DFT results

[PBE] Cs2ScInF6(110) (#225), 10.0 Å thin film: ionization potential = 5.28 eV
[PBE] hexagonal Na3Sb (P63/mmc), (0001) surface, 14.3 Å film: ionization potential = 2.83 eV [lab value: Na3Sb (P63/mmc): ionisation energy 3.1 eV (film, photoelectric threshold energy, photoemission threshold)]
[PBE] BiSb3Se2Te4, 2D sheet: ionization potential = 5.20 eV
[HSE06] GeSiO4(110) (#109), 6.5 Å thin film: ionization potential = 9.73 eV